When a palladium substitutional on indium in InAl₇N₈ (Cm, monoclinic) (alloy with an ordered atomic arrangement) is calculated with r2SCAN with HSE06 band edges (remark: less sure for a partly filled d or f shell; the host's gap may be too narrow), the (-/2-) defect level above the top of the valence band is 3.62 eV and the (-/2-) defect level below the bottom of the conduction band is 0.91 eV. When a nickel substitutional on yttrium in rhombohedral yttrium oxyfluoride is calculated with r2SCAN with HSE06 band edges (remark: less sure for a partly filled d or f shell; the host's gap may be too narrow; this method missed its lab check), the (0/-) defect level above the top of the valence band is 2.37 eV, the (0/-) defect level below the bottom of the conduction band is 4.27 eV, the (-/2-) defect level above the top of the valence band is 4.50 eV and the (-/2-) defect level below the bottom of the conduction band is 2.14 eV. We ran r²SCAN on a manganese substitutional on gallium paired with a native nitrogen interstitial in wurtzite gallium(III) nitride (most stable configuration of each charge state) (remark: not checked against measurements) and found that its (+/0) defect level above the top of the valence band is 0.69 eV, its pressure coefficient of the energy separation from the VBM up to the (+1/0) level is 3 meV/GPa and its pressure dependence of the (+1/0) level depth below E_C, d(E_C − E_T)/dP is 33 meV/GPa. We ran DD-RSH-CAM on a ruthenium substitutional on zirconium in PZT 50/50 (Pb₂ZrTiO₆) (R3m, rhombohedral) (remark: less sure for a partly filled d or f shell) and found that its (-/2-) defect level above the top of the valence band is 2.50 eV and its (-/2-) defect level below the bottom of the conduction band is 1.92 eV. When Ag on Pb's site in galena (PbS) (Fm-3m) is calculated with DD-RSH-CAM + a hydrogenic model with r2SCAN's band mass (remark: spin-orbit coupling matters here, and is left out; less sure for a partly filled d or f shell; this method missed its lab check), the (0/-) defect level above the top of the valence band is 0.00 eV and the (0/-) defect level below the bottom of the conduction band is 0.59 eV. When S on O's site next to a vacancy of Ga in β-Ga2O3 (C2/m) (on the Ga site with 4 O neighbours at a mean 1.84 Å and the O site with 3 Ga neighbours at a mean 1.87 Å, net spin 1 μB at charge +2 and 0 μB at charge +1, in a metastable form at charge +1) is calculated with HISS (remark: it has rearranged away from the named sites; one charge is never the lowest (negative U); the same atoms are lower as another defect; this method missed its lab check), the (2+/+) defect level above the top of the valence band is 3.75 eV and the (2+/+) defect level below the bottom of the conduction band is 1.64 eV. We ran HSE on a zirconium substitutional on silicon paired with interstitial hydrogen in α-quartz silicon dioxide (P3₂21, trigonal) (total magnetic moment 1 μB for q = 0 and 0 μB for q = -1, metastable configuration at q = -1) (remark: one charge is never the lowest (negative U)) and found that its (0/-) defect level above the top of the valence band is 5.48 eV and its (0/-) defect level below the bottom of the conduction band is 2.34 eV. We ran HISS on a magnesium substitutional on silicon paired with interstitial hydrogen in β-silicon nitride (P6₃/m, hexagonal) (total magnetic moment 1 μB for q = 0 and 0 μB for q = -1, metastable configuration at q = 0) (remark: this method missed its lab check) and found that its (0/-) defect level above the top of the valence band is 0.95 eV and its (0/-) defect level below the bottom of the conduction band is 5.68 eV.